[r2SCAN with HSE06 band edges] Al5As3S3 [Pmm2], Mg_Al, Wyckoff site 2g, x = 0, y = 0.35, z = 0.03 (remark: further charges may be stable): emission FWHM at 300 K for electron capture in charge state 0 = 0.47 eV